Calculated properties

Crystal & Space group & System & Method & Remark & Result \\
\hline
isolated Zr adatom at the B-type step (triangular microfacet) on Cu(111) & - & - & transition-state theory on PBEsol with r2SCAN+rVV10's prefactor & the same calculation in r2SCAN+rVV10 missed its lab check on barriers; the adatom is metastable, as it's lower once it enters or rearranges the surface; the prefactor is assumed, and may be tenfold off; only a scale, as the barrier is under 3 kT & frequency per pathway of exchange descent at the step edge at 25 °C 3.9e+11 s⁻¹; frequency per pathway of exchange descent at the step edge at 100 °C 5.4e+11 s⁻¹; frequency per pathway of exchange descent at the step edge at 250 °C 7.7e+11 s⁻¹; frequency per pathway of exchange descent at the step edge at 400 °C 9.5e+11 s⁻¹ \\
intermediate of the gas-phase ligand exchange Mo((CH3)3CN)2(N(CH3)2)2 + AlH3 → MoH((CH3)3CN)2(N(CH3)2) + AlH2(N(CH3)2) & - & singlet spin state, old bonds retained alongside the new & ωB97X-D3(BJ) & - & relative entropy at 298 K and 1 bar (vs. separated reactants) -175.4 J/(mol K); internuclear distance R(Mo–Al) of the additional bond between the two reactant fragments 2.89 Å; MBO(Mo–Al) for the additional bond between reactants 1 and 2 0.22; Hirshfeld fragment charge (first reactant) 0.17 e \\
reaction H2* + O* → OH* + H* on Si-terminated Mo3Si(110) precovered with 14.8 O per nm² & - & 1.35 nm² surface supercell & rev-vdW-DF2 & this method missed its lab check on clean surfaces' barriers; the layer has a lower arrangement that the search missed; the surface itself rearranges & difference in gas-referenced transition-state energy between the covered and clean surfaces (covered − clean) -0.31 eV \\
clean (0001) surface of cobalt & - & surface Co atom (bonded to 9 Co, and to Si of the adsorbate; level with the adsorbate-free surface's top heavy atom) beside the adsorbed product of the step SiH3(NiPr2) → SiH3* + NiPr2*, 1.19 nm⁻² coverage & r2SCAN ΔSCF on r2SCAN+rVV10 geometries & its lab check passed, but had no case like this; the product may have lower forms; about the mean of a spin-split line & ΔEB(Co 2p3/2) relative to the substrate line -0.02 eV; initial-state contribution to the substrate-referenced cobalt 2p3/2 binding-energy shift -0.12 eV; final-state term of ΔEB(Co 2p3/2) relative to the substrate peak 0.10 eV \\
2-atom Re cluster on θ-TaN(0001) with a full layer of NH in the sites of the next N & - & most favorable adsorption geometry found, cluster unreacted with the surface & RPBE & the same calculation in r2SCAN+rVV10 missed its lab check; rests on an intact structure that is metastable against reacting with the surface; an idealized termination & energy gain per atom on clustering of isolated adatoms (positive if clustering is favorable) 0.99 eV; energy cost of splitting off one atom as an isolated adatom 1.99 eV; formation energy per atom relative to the bulk metal 3.77 eV; cohesive energy per atom of the adsorbed cluster, including its bonding to the surface, vs. free atoms (positive = bound) 3.28 eV \\
Ir(hfac)(CO)2* → Ir(CF3C(O)CC(CF3)O)(CO)2* + H* step on an iridium(211) surface precovered with 4.4 aluminum atoms per nm² & - & 1.82 nm² cell, hfac: hexafluoroacetylacetonate & RPBE//rev-vdW-DF2 & the barrier may be too high, as the path starts above the reactants' lowest state; the clean surface's value is doubtful & difference in gas-referenced transition-state energy between the covered and clean surfaces (covered − clean) -0.92 eV \\
hydroxylated (001) face of anatase-phase TiO2 bearing 4.7 terminal OH groups per square nanometer & - & surface O atom (bonded to Ti, and to Al of the adsorbate; 0.1 Å below the adsorbate-free surface's top heavy atom) beside the adsorbed product of the step O-H* + AlMe2(OiPr) → O-AlMe(OiPr)* + CH4, 0.78 nm⁻² coverage & HSE06 ΔSCF on r2SCAN+rVV10 geometries & its lab check passed, but had no case like this; the real surface's full reconstruction is left out; the product may have lower forms & binding energy Eb of the oxygen 1s level with respect to the vacuum level of the surface without adsorbates (calibrated to one measured line) 535.54 eV; ΔEB(O 1s) relative to the substrate line -0.22 eV \\
the aqueous equilibrium [TeF(OH)3(H2O)] ⇌ [TeOF(OH)2]⁻ + H2O + H⁺ & - & - & PBE0-D3(BJ)/SMD//B3LYP-D4 with 12 explicit outer waters & the same calculation in ωB97M-V/SMD missed its lab check; the method's mean absolute error on like measurements is 2.2 log units; a species may have a lower form & ionisation constant pKa at 25 °C 2.3 \\
gaseous Sb(OEt) & - & name: ethoxoantimony & binary-encounter-Bethe (BEB) theory on G0W0 levels//ωB97X-D3(BJ) & this method missed its lab check & maximum total ionisation cross section by electron impact 12.5 Å² \\
gas-phase dissociation SeCl(NHtBu) → Se(NHtBu) + Cl & - & - & ωB97M-V//ωB97X-D3(BJ) & not checked against measurements & bond dissociation energy at 0 K 2.54 eV \\
(0001) face of bare titanium & - & ordered monolayer of the carboxylic acid C7H6O2 (R-COOH → RCOO* + ½ H2, R = phenyl), 4.49 molecules/nm², 2 per cell & rev-vdW-DF2 & this kind of calculation missed its lab check; r2SCAN+rVV10's magnetism here may be an artefact; such changes were mostly too negative; a carboxylate has bent over, and binds through its carbon too; without spin, though the layer may be magnetic & work function shift relative to the uncoated surface -1.33 eV \\
molybdenum hemicarbide (Mo2C) & Pbcn, no. 60 & ζ-Fe2N type, a < c < b, tensile σ along [010] only, all other stress components zero & RPBE & past the first instability in r2SCAN & tensile Cauchy stress σ at a strain of 12.5% 30.3 GPa; tensile Cauchy stress σ at a strain of 15% 32.2 GPa; tensile Cauchy stress σ at a strain of 17.5% 32.6 GPa; tensile Cauchy stress σ at a strain of 20% 32.3 GPa; tensile Cauchy stress σ at a strain of 22.5% 32.3 GPa; tensile Cauchy stress σ at a strain of 25% 32.3 GPa \\
alpha-cristobalite SiO2 (101) surface carrying 4.9 × 10¹⁴ single silanols/cm² & - & band of the bend of OH bonded to Si (mixed with the Si-O stretch of OH bonded to Si; motion of the slab's own bonds; 5 modes per cell) at the reacting site after the step Hf-O-H* + ZrCl4 → Hf-O-ZrCl3* + HCl (earlier: HfCl4 binds at O-H and loses Cl as HCl, then H2O replaces the grafted group's Cl with OH, releasing HCl (three times)), 1.6 nm² supercell & PBEsol & such values missed their lab check in r2SCAN+rVV10; the product may have lower forms & mean harmonic wavenumber weighted by IR intensity 897 1/cm \\
C on Ga's site with added H near the interface of Si3N4 on the polar faces of GaN & - & 5.7 Å deep in GaN, interface 1, Ga-face (0001) GaN/Si3N4 & r2SCAN & one site in one model; the passivant doesn't stay bonded at the defect; this method missed its lab check & N-H bond distance, charge state +2 1.009 Å; harmonic wavenumber of the N-H stretching vibration for charge state +2 3574 1/cm; anharmonic N–H stretching frequency, charge state +2 3417 1/cm; harmonic ω(N-D) at charge state +2 2612 1/cm; anharmonic stretch wavenumber of the N-D bond, charge +2 2527 1/cm \\
amorphous In-Ga-Zn oxide (In:Ga:Zn = 2:1:1) & - & O atom (bonded to 1 In, 1 Ga and 1 Zn; 3.65 Å from the defect) at interstitial H (charge +1; as a hydroxyl; nearest metals Ga at 2.4 Å, Ga at 2.6 Å, Ga at 2.8 Å, In at 3.1 Å and Zn at 3.1 Å) & HSE06 on r2SCAN geometries & such values missed their lab check; a learned potential made the glass & ¹⁷O QCC (C_Q) 5.51 MHz \\
Mn_2 cluster on TiN(111) with F at 100% of the next-layer N sites & - & no reaction with the surface & PBEsol & the same calculation in r2SCAN+rVV10 missed its lab check; its magnetic state differs between methods; an idealized termination & energy difference between heaped or upright and flat-lying structures (former minus latter) -0.02 eV \\
cubic strontium titanium trioxide & Pm-3m, no. 221 & point defect Ag_{Ti} & DD-RSH-CAM & - & emission FWHM at 300 K for electron capture in charge state -1 0.78 eV \\
pristine monoclinic HfO2(001) & - & etch step *HfBr2 + HBr(g) → *HfBr2-Br + H (on 1 O), where Br is shared with Hf (HBr splitting its H-Br bond; once the site has reacted with 2 HBr), surface unit cell of 1.06 nm² & rev-vdW-DF2//r2SCAN+rVV10 & not checked against measurements; other bonds change too; the product isn't quite the equation's; the surface is metastable, as it has a lower form & barrier height for the reverse reaction 0.98 eV \\
amorphous oxide of Ga and Zn in the atomic ratio 1:2 & - & O atom (bonded to 4 Zn; 3.81 Å from the defect) at an O vacancy holding two H (charge +2; as one H on metal and a hydroxyl; the missing O was bonded to 4 Zn; nearest metals Zn at 1.8 Å, Zn at 1.9 Å, Zn at 2.1 Å, Zn at 2.4 Å and Zn at 3.4 Å) & HSE06 on r2SCAN geometries & such values missed their lab check; a learned potential made the glass & ¹⁷O QCC (C_Q) -1.26 MHz \\
reaction Rh(acac)(cod)(g) + BH3(g) → Rh(s) + BH2OC(CH3)(CHC(CH3)(O))(g) + 19/20 CHCCHCHCCH(g) + 23/10 CH4(g) & - & acac: acetylacetonate, cod: 1,5-cyclooctadiene & ωB97M(2) with measured sublimation enthalpies & the same calculation in ωB97M-V missed its lab check & 298 K reaction enthalpy 0.78 eV \\
a 5-atom Ni cluster on β-Si3N4(10-10) with 4.5 NH2 and 4.5 NH per nm² & - & lowest heaped or upright form & r2SCAN+rVV10 & an atom lies within the surface & smallest Ni-Ni separation within the cluster 2.26 Å; minimum distance to surface N atoms 1.94 Å; Bader net charge on the supported cluster (positive = electron-deficient) -0.10 e; sum of the Hirshfeld spin moments of the cluster atoms 3.8 μ_B; binding energy of the cluster to the surface, relative to the free cluster in the same frozen geometry (positive if bound) 4.34 eV \\
sublimation 1/2 Er2(OtBu)2(C5H5)4(s) → ErC14H19O(g) & - & molecular crystal, SG P21/c, 2 f.u./primitive cell & PBE0-D4//rev-vdW-DF2 & the same calculation in rev-vdW-DF2 missed its lab check on differences between like compounds & ΔE_sub (static, no vibrations) 167.2 kJ/mol; solid-to-gas enthalpy change at 298 K 157.9 kJ/mol \\
Si0.5Ge0.5(100), with OH on each dimer's Si and H on its Ge, on alternate sides of the row & - & reaction O-H* + WF6 → O-WF5* + HF (first ligand exchange), 1.22 nm² cell & HSE06-D3(BJ)//r2SCAN+rVV10 & r2SCAN+rVV10 missed its lab check on barriers; one random arrangement of the alloy & activation energy with respect to the adsorbed reactant 0.67 eV; transition-state energy relative to the separated reactants 0.11 eV; reverse barrier from the adsorbed products 1.34 eV; energetic span δE, max(Ej − Ei) with state j after state i, desorption included 0.67 eV \\
TeO2 glass & - & reaction Te-O + HF → Te-F + H-O of one molecule with one Te-O bond, at one 1.84 Å bond picked for a low transition state and for a low product, with the attacked Te bonded to 3 O, and the leaving O to 1 Te & r2SCAN+rVV10 & this method missed its lab check on reaction energies; a learned potential made the glass; the molecule splits at another bond first; the attacked bond doesn't fully break & Gibbs free energy of reaction at 25 °C with each gas at 1 bar -0.69 eV; Gibbs free energy of reaction at 400 °C with each gas at 1 bar -0.14 eV; Gibbs free energy of reaction at 900 °C with each gas at 1 bar 0.56 eV \\
rutile germanium(IV) oxide & P4_2/mnm, no. 136 & point defect Fe_{i} & r2SCAN & - & Q_Bader(Fe), q = +3 1.54 e \\
gaseous IrOF4 & - & name: tetrafluorooxoiridium & G0W0@ωB97X-D3(BJ)//ωB97X-D3(BJ) & not checked against measurements & binding energy of the occupied level numbered 7 from the HOMO, degenerate sets counted once 15.8 eV; binding energy of the occupied level numbered 8 from the HOMO, degenerate sets counted once 16.6 eV; binding energy of the occupied level numbered 9 from the HOMO, degenerate sets counted once 16.8 eV; binding energy of the occupied level numbered 10 from the HOMO, degenerate sets counted once 17.6 eV; binding energy of the occupied level numbered 11 from the HOMO, degenerate sets counted once 18.1 eV; binding energy of the occupied level numbered 12 from the HOMO, degenerate sets counted once 18.7 eV \\
elementary step SiH3OC(CH3)(CHC(CH3)(O))* → SiH3* + acac* on Ni/Si-terminated NiSi(010), axis setting b < a < c & - & acac: acetylacetonate & rev-vdW-DF2 & not checked against measurements; a lower, chelated state may have been missed; a pose with a barely broken bond is lower & energy change of the surface reaction, each species adsorbed on its own -0.41 eV \\
W2N & I41/amd & free-standing 1.18 nm thick (001) film, 18 atomic layers, both faces W-terminated and cut 0.14 Å above the next N layer, 300 K, current along the more conductive in-plane <100> axis, by projection on atomic spheres & r2SCAN & - & layer-resolved ballistic conductance fraction (layer 1 from the top, W plane) 8.8 %; layer-resolved ballistic conductance fraction (layer 2 from the top, N plane) 0.7 %; layer-resolved ballistic conductance fraction (layer 3 from the top, W plane) 9.4 %; layer-resolved ballistic conductance fraction (layer 4 from the top, W plane) 4.4 %; layer-resolved ballistic conductance fraction (layer 5 from the top, N plane) 1.2 %; layer-resolved ballistic conductance fraction (layer 6 from the top, W plane) 8.7 % \\
wurtzite AlN & P63mc & O on N's site next to Zr on Al's site, charge +1, spin 1/2, about Cs symmetry, nucleus: N with 3 Al at 1.87 to 1.88 Å and 1 Zr at 2.21 Å, 2.21 Å from the atom with the most spin & r2SCAN on HSE06 geometries & in a test radical the isotropic part was over 25% off the all-electron value & a_iso(¹⁴N) -0.17 MHz; nitrogen-14 anisotropic hyperfine parameter (A∥ − a)/2 1.87 MHz \\
slab model of the orthorhombic Pca21 ZrO2 (011) surface (free-standing, 12 cation layers) & - & polarization along c, 1 F⁻ adsorbed on the positive surface and 1 O replaced by F on the negative surface per 38 Å² cell & one-shot HSE06 on r2SCAN+rVV10 orbitals and geometries & not checked against measurements; the bare film is only metastable & formation energy per surface charge pair from the bare film and HF, with H2O as byproduct (negative values are favorable) -4.507 eV; change in ionization potential relative to the bare film (from the bulk VBM, averaged over both surfaces) 1.03 eV \\
O vacancy near the interface of amorphous SiO2 on monolayer MoS2 & - & in a-SiO2, 7.3 Å from interface 2, site bonded to 2 Si, EF at the monolayer MoS2 VBM, referenced to molecular O2 & HSE06+D3(BJ) & one site in one model; not checked against measurements & formation energy of the +1 charge state 6.90 eV; formation energy of the 0 charge state 5.79 eV \\
α-aluminum(III) oxide & - & (La_{Al} + La_{Al}) complex, charge +1, spin 1/2, about C1 symmetry, nucleus: La with 10 O at 2.15 to 3.01 Å, part of the defect, 4.11 Å from the atom with the most spin & r2SCAN on HSE06 geometries & - & site spin magnetisation (Voronoi-cell integration) 0.034 electrons \\